Computed values

| Formula | System | Method | Remark | Ga 1s binding energy shift in the initial-state approximation, relative to the Ga mean in the pristine film [eV] | Initial-state ΔBE(Ga 1s) vs. the same atom without the defect [eV] |
|---|---|---|---|---|---|
| amorphous Ga-Zn oxide (Ga:Zn = 5:1) | Ga atom (bonded to 4 O; 3.96 Å from the defect) at interstitial H (charge -1; as a hydroxyl; nearest metals Ga at 2.4 Å, Ga at 2.6 Å, Zn at 2.6 Å, Ga at 2.7 Å and Zn at 2.9 Å) | r2SCAN | not checked against measurements; a learned potential made the glass; metals trap two of the electrons; includes a lasting rearrangement of the glass; without the cell's charged background, about 0.2 eV higher per unit of positive charge; with the core hole its sign may differ | 0.16 | 0.17 |
| a-In-Ga-O (cation ratio In:Ga = 1:5) | Ga atom (bonded to 5 O and 1 H; to 6 O without the defect; 2.13 Å from the defect) at an O vacancy holding one H (charge +1; as H on metal; the missing O was bonded to 3 Ga; nearest metals Ga at 2.0 Å, Ga at 2.1 Å, Ga at 2.2 Å, In at 3.5 Å and In at 3.7 Å) | r2SCAN | not checked against measurements; a learned potential made the glass; without the cell's charged background, about 0.2 eV higher per unit of positive charge; with the core hole its sign may differ | -0.17 | 0.51 |
| a-Ga-Zn-O (cation ratio Ga:Zn = 1:1) | Ga atom (with a share of the trapped electrons; neighbours O at 1.85, 1.85 and 1.94 Å; nearest metal Ga at 2.46 Å; 1.43 Å from the defect) at an O vacancy with one H 2.2 Å away (charge -1; as H on metal; the missing O was bonded to 2 Ga and 2 Zn; the metals nearest to the vacant site are Ga at 1.4 Å, Ga at 1.6 Å, Zn at 2.1 Å, Zn at 2.6 Å and Zn at 2.7 Å) | r2SCAN | not checked against measurements; a learned potential made the glass; metals trap two of the electrons; without the cell's charged background, about 0.2 eV higher per unit of positive charge; with the core hole its sign may differ | -0.07 | -0.14 |
| amorphous phase of In-Ga-Zn-O with 1:4:1 cation stoichiometry | Ga atom (bonded to 5 O; to 4 O without the defect; 3.27 Å from the defect) at interstitial H (charge -1; as H on metal; nearest metals Ga at 1.6 Å, Ga at 1.6 Å, Ga at 2.5 Å, Ga at 3.1 Å and Ga at 3.3 Å) | r2SCAN | not checked against measurements; a learned potential made the glass; usually not the lowest form at this charge; includes a lasting rearrangement of the glass; without the cell's charged background, about 0.2 eV higher per unit of positive charge; with the core hole its sign may differ | 0.00 | 0.00 |